Computed values

crystal & symmetry & case & functional & remark & result \\
\hline
PdSn4 & Ccce & (001) slab, 6.4 Å thick film & DFT (PBEsol) & - & mean distance to the nearest neighbour 2.638 Å; distance between the film's outermost nuclei 4.925 Å; shortest distance between two atoms 2.614 Å \\
TiGeSi & Fdd2 & (010) slab, 6.5 Å thick film & DFT (PBEsol) & - & mean distance to the nearest neighbour 2.584 Å; distance between the film's outermost nuclei 4.529 Å; shortest distance between two atoms 2.553 Å \\
Ga3AsSb2 & I-4m2 & (100) surface, 4.2 Å film & DFT (LDA) & - & mean distance to the nearest neighbour 2.491 Å; distance between the film's outermost nuclei 3.091 Å; shortest distance between two atoms 2.380 Å \\
ordered Hf0.5Zr0.5O2 & Cmmm & (100) slab, 13.7 Å thick film & DFT (PBEsol) & - & mean distance to the nearest neighbour 2.015 Å; distance between the film's outermost nuclei 13.12 Å; shortest distance between two atoms 1.941 Å \\
hcp Hf & P63/mmc & (10-10) surface, 16.6 Å film & DFT (PBE) & - & mean distance to the nearest neighbour 3.104 Å; distance between the film's outermost nuclei 14.56 Å; shortest distance between two atoms 3.083 Å \\
ordered Cd0.5Hg0.5Se & P3m1 & (11-20) slab, 6.6 Å thick film & DFT (PBE) & - & mean distance to the nearest neighbour 2.638 Å; distance between the film's outermost nuclei 4.748 Å; shortest distance between two atoms 2.602 Å \\
famatinite-type Cu3SbSe4 & - & (100) slab, 11.3 Å thick film & DFT (r2SCAN) & doubtful: the cell's symmetry or starting geometry may have kept it from a lower structure & mean distance to the nearest neighbour 2.377 Å; distance between the film's outermost nuclei 10.75 Å; shortest distance between two atoms 2.285 Å \\
Ra & - & (110) film, roughly 11 Å in thickness, outermost Ra sites occupied by Ba & DFT (PBEsol) & - & mean distance to the nearest neighbour 4.259 Å; height between the outermost atoms 6.850 Å; distance from a replaced site to the nearest atom of the rest of the film 4.259 Å \\